According to DFT (PBEsol), B2AsSb (space group P-4m2) (+1% biaxial strain in the (100) plane) has a lattice constant c of 5.071 Å, a density of 5.681 g/cm^3, a mean nearest-neighbour distance of 2.150 Å, a minimum first-shell coordination distance d_min of Sb of 2.235 Å, a maximum first-shell Sb–neighbour separation r_max of 2.245 Å and a lattice strain Δd/d0 of the (100) planes of -0.307 %. At the DFT (PBEsol) level, rhombohedral ordered Mg₀.₅Zn₀.₅O (space group R3̄m, No. 166) (-1.6% uniaxial strain along [1-100]) shows a lattice constant c of 14.67 Å, a density of 5.338 g/cm^3, a mean nearest-neighbour distance of 2.087 Å, a minimum first-shell coordination distance d_min of O of 2.081 Å, a maximum first-shell O–neighbour separation r_max of 2.149 Å and an average transverse strain of 0.450 %. According to r2SCAN meta-GGA, rhombohedral As1 C1 Na1 O1 (space group R3m, No. 160) (remark: doubtful) has a lattice constant c of 15.82 Å. At the DFT (PBEsol) level, rhombohedral ordered Ga₀.₅Al₀.₅N (space group R3̄m, No. 166) (+1% biaxial strain in the (11-20) plane) shows a lattice constant c of 14.48 Å, a density of 5.746 g/cm^3, a mean nearest-neighbour distance of 2.062 Å, a minimum first-shell coordination distance d_min of N of 2.047 Å, a maximum first-shell N–neighbour separation r_max of 2.118 Å and a lattice strain Δd/d0 of the (112̄0) planes of -0.355 %. At the DFT (PBEsol) level, tetragonal C2 Hf1 Si1 (space group P4̄m2, No. 115) (-1% uniaxial strain along [100]) shows a lattice constant c of 4.817 Å, a density of 7.444 g/cm^3, a mean nearest-neighbour distance of 1.984 Å, a minimum first-shell coordination distance d_min of C of 1.931 Å, a maximum first-shell C–neighbour separation r_max of 2.134 Å and an average transverse strain of 0.242 %. According to DFT (PBEsol), wurtzite silicon carbide (-0.5% biaxial strain in the (10-10) plane) has a lattice constant c of 5.023 Å, a density of 3.247 g/cm^3, a mean nearest-neighbour distance of 1.878 Å, a minimum first-shell coordination distance d_min of Si of 1.878 Å, a maximum first-shell Si–neighbour separation r_max of 1.889 Å and a lattice strain Δd/d0 of the (101̄0) planes of 0.165 %. Experimentally, unstrained SiC (2H wurtzite, P63mc) has a density of 3.2 g/cm³ (single crystal, X-ray density, X-ray diffraction). Experimentally, unstrained SiC (2H, P63mc) has a = 3.081, c = 5.037 Å (300 K). At the DFT (PBEsol) level, tetragonal Ni1 Zr2 (space group I4/mcm, No. 140) (+1.2% uniaxial strain along [100]) shows a lattice constant c of 5.135 Å, a density of 7.529 g/cm^3, a mean nearest-neighbour distance of 2.667 Å, a minimum first-shell coordination distance d_min of Ni of 2.568 Å, a maximum first-shell Ni–neighbour separation r_max of 2.743 Å and an average transverse strain of -0.479 %. Measurements on unstrained Ni1 Zr2 (I4/mcm) find a density of 7.234 g/cm³ (single crystal, 293 K). Measurements on unstrained Ni1 Zr2 (I4/mcm) find a = 6.49, c = 5.252 Å. At the r2SCAN meta-GGA level, rhombohedral AgNO₃ (silver(I) nitrate) (space group R3̄c, No. 167) (remark: doubtful) shows a lattice constant c of 16.95 Å. Measurements on AgNO3 (R-3c) find a = 5.174, c = 17.018 Å (calcite type (NaNO3 structure), hexagonal cell, 483 K). According to DFT (PBEsol), rhombohedral Sr₂NH (strontium nitride hydride) (space group R3̄m, No. 166) (+2.4% uniaxial strain along [11-20]) has a lattice constant c of 18.62 Å, a density of 4.067 g/cm^3, a mean nearest-neighbour distance of 2.609 Å, a minimum first-shell coordination distance d_min of N of 2.551 Å, a maximum first-shell N–neighbour separation r_max of 2.588 Å and an average transverse strain of -0.532 %.